formula; space group; functional; remark; ⟨d⟩ from the Co site to its 12 NNs [Å]
PdCo2; C2/c; GGA-PBEsol; -; 2.561
monoclinic RhCoAl₂; C2/m; GGA-PBEsol; not the ground state; 2.629